Mg2Sc3Cu (space group P4/mmm), (110) surface, 6.9 Å film | HSE (remark: doubtful) | DOS near EF (about ±0.2 eV): 0.658 states/eV per atom
Sc2AsSb (space group #123) | HSE | DOS near EF (about ±0.2 eV): 0.085 states/eV per atom
BaPdSiGe2 (100) surface (space group #107), 9.0 Å film | r2SCAN+SOC | DOS near EF (about ±0.2 eV): 0.417 states/eV per atom
Zr2NbBi (space group #123) | vdW-DF-cx | DOS near EF (about ±0.2 eV): 0.661 states/eV per atom | Fermi-surface average of vF: 4.061 10⁵ m/s
VRu3Si2 (space group #123) | HSE | DOS near EF (about ±0.2 eV): 0.224 states/eV per atom | spin polarization around the Fermi energy: 59.02 %
RuCo2Al (110) surface (space group #225), 8.2 Å film | HSE | DOS near EF (about ±0.2 eV): 0.381 states/eV per atom | spin polarization around the Fermi energy: -19.98 % | maximum spin magnetic moment on a single atom: 2.001 μB
RhCoCu2Al6 (space group P3m1), (11-20) surface, 6.1 Å film | vdW-DF | DOS near EF (about ±0.2 eV): 0.560 states/eV per atom
CaCuAs (11-20) surface (space group #187), 10.2 Å film | r²SCAN | DOS near EF (about ±0.2 eV): 0.120 states/eV per atom
BaAuSn (space group #187) | r²SCAN (remark: doubtful: it relaxed to a cell whose proportions differ from the given one's by over 8%) | DOS near EF (about ±0.2 eV): 0.650 states/eV per atom | Fermi-surface average of vF: 4.539 10⁵ m/s | Voigt–Reuss–Hill shear modulus: 14.20 GPa | Young's modulus E in the Hill approximation: 37.93 GPa | elastic stiffness constant C11: 86.34 GPa | elastic stiffness constant C12: 41.65 GPa
TiWP2 (10-10) surface (space group #164), 11.0 Å film | HSE | DOS near EF (about ±0.2 eV): 0.541 states/eV per atom
Hf2MoPd (110) surface (space group #123), 4.7 Å film | HSE | DOS near EF (about ±0.2 eV): 0.768 states/eV per atom
V4InAlC2 (11-20) surface (space group #187), 5.9 Å film | r²SCAN | DOS near EF (about ±0.2 eV): 0.541 states/eV per atom
IrRh4Al5 (space group #123) | TASK | DOS near EF (about ±0.2 eV): 0.211 states/eV per atom
Hf5Rh4Cu (110) surface (space group #123), 4.6 Å film | HISS (remark: doubtful) | DOS near EF (about ±0.2 eV): 0.555 states/eV per atom
Mg5VRh6 (010) surface (space group #65), 12.9 Å film | r²SCAN | DOS near EF (about ±0.2 eV): 0.428 states/eV per atom
SrCu, (11-20)-oriented film, about 8 Å thick, with Ag for the outermost Cu | r²SCAN | DOS near EF (about ±0.2 eV): 0.591 states/eV per atom
HfZrGe2 (space group Pmc21), (010) surface, 10.7 Å film | GGA-PBEsol | DOS near EF (about ±0.2 eV): 0.759 states/eV per atom
SrAuP, (100)-oriented film, about 8 Å thick (on the ordered crystal's own axes) | GGA-PBEsol | DOS near EF (about ±0.2 eV): 0.367 states/eV per atom
V2CAs2 (space group #166), two-dimensional structure, 2 layers | r2SCAN+rVV10 | DOS near EF (about ±0.2 eV): 0.641 states/eV per atom
Ba2Rh (11-20) surface (space group #164), 6.6 Å film | HSE | DOS near EF (about ±0.2 eV): 0.745 states/eV per atom
Y3MnAl3Si2 (10-10) surface (space group #189), 11.8 Å film | HSE (remark: not the ground state) | DOS near EF (about ±0.2 eV): 0.326 states/eV per atom | spin polarization around the Fermi energy: -31.68 % | maximum spin magnetic moment on a single atom: 3.653 μB
Sc5Pd4Al (110) surface (space group #123), 4.6 Å film | HSE (remark: doubtful) | DOS near EF (about ±0.2 eV): 0.560 states/eV per atom
TiNiZnIn (110) surface (space group #216), 4.4 Å film | r²SCAN | DOS near EF (about ±0.2 eV): 0.976 states/eV per atom
IrB, (11-20)-oriented film, about 14 Å thick | r²SCAN | DOS near EF (about ±0.2 eV): 0.413 states/eV per atom
2H-NbTe2, two-dimensional structure, 3 layers | r2SCAN+D3(BJ) | DOS near EF (about ±0.2 eV): 0.939 states/eV per atom
Ta2Nb5Co6 (10-11) surface (space group #166), 8.4 Å film | HSE | DOS near EF (about ±0.2 eV): 0.823 states/eV per atom
NbWS4 (space group #8) | rev-vdW-DF2 | DOS near EF (about ±0.2 eV): 0.484 states/eV per atom
Zr2C (11-20) surface (space group #166), 5.0 Å film | HSE | DOS near EF (about ±0.2 eV): 0.683 states/eV per atom
Pd4BiAs3 (010) surface (space group #44), 18.0 Å film | HSE12s | DOS near EF (about ±0.2 eV): 0.403 states/eV per atom
HfZrAg (space group P4/nmm), (100) surface, 4.6 Å film | HSE | DOS near EF (about ±0.2 eV): 0.957 states/eV per atom
V7Ru5 (010) surface (space group #65), 12.6 Å film | HISS | DOS near EF (about ±0.2 eV): 0.527 states/eV per atom
Sc4RhGa3, (110)-oriented film, about 9 Å thick | N12 | DOS near EF (about ±0.2 eV): 0.739 states/eV per atom